Computed values

Crystal	Space group	Method	Remark	Energy of mixing ΔE_mix (reference states: InP and InAs, both in space group Fm-3m) [meV atom⁻¹]
tetragonal In2AsP	P4/mmm	WC	doubtful: it includes the strain energy of another functional's geometry	12.40